Computed values

HSE06 on r²SCAN+rVV10 geometries gives a freestanding (101)-oriented monoclinic Hf₀.₅Zr₀.₅O₂ (P21/c) thin film with a thickness of 3 cation layers (alternating Hf and Zr planes, bare surfaces) (remark: not checked against measurements; the film left that phase as it relaxed, and what it became depends on the search) a magnitude of the difference between its faces' vacuum levels of 0.10 eV.